First-principles data

r2SCAN run on Y3MgAl2 (space group P-3m1, #164) finished: nearest neighbours (Y–Al) = 3.09 Å, nearest neighbours (Y–Mg) = 3.18 Å